{"compound": "GaAlO3", "space_group": "No. 148", "system": "+2.4% (10-10) biaxial strain, out-of-plane dimension fixed", "method": "PBE", "remark": "doubtful", "energy relative to the unstrained cell [meV/atom]": 15.80}
{"compound": "Ru3NiSi4", "space_group": "No. 6", "system": "under biaxial strain of -1.2% in the (100) plane", "method": "PBEsol", "lattice constant a [Å]": 5.687, "lattice constant b [Å]": 2.917, "lattice constant c [Å]": 6.162, "density [g/cm³]": 7.703, "mean distance to the nearest neighbour [Å]": 2.377, "shortest distance from Ru to its first shell of neighbours [Å]": 2.375}
{"compound": "Ga3AlAs2Sb2", "space_group": "Cm", "method": "PBE", "volume [Å³/atom]": 26.8}
{"compound": "Si6CGe5", "space_group": "No. 156", "system": "under biaxial strain of +0.8% in the (0001) plane", "method": "PBE", "volume [Å³/atom]": 20.4}
{"compound": "β-VSO5", "method": "PBE+U", "largest spin moment on one atom [μB]": 1.080}
{"compound": "LiY2Zn8In", "space_group": "No. 47", "method": "r2SCAN", "calculated band gap [eV]": 0.00}
{"compound": "Ge3C", "space_group": "No. 115", "system": "-1% uniaxial strain parallel to [100]", "method": "PW91", "calculated band gap [eV]": 0.00}
{"compound": "cubic silver(I) oxide", "method": "r2SCAN", "lowest optical phonon at the zone centre (negative if imaginary) [cm⁻¹]": 45.37}
{"compound": "Cs2PbGeI6", "space_group": "No. 225", "method": "r2SCAN", "volume [Å³/atom]": 46.2}
{"compound": "GaAlN2", "space_group": "No. 156", "system": "external pressure of 0.5 GPa", "method": "GW (G₀W₀@PBE)", "calculated band gap [eV]": 4.09}
{"compound": "Fe2Co2Pd", "space_group": "R3m", "method": "AM05", "magnetic moment [μB/atom]": 1.83}
{"compound": "Al3PAs2", "space_group": "No. 156", "method": "PBE+D2", "calculated smallest direct gap [eV]": 2.212}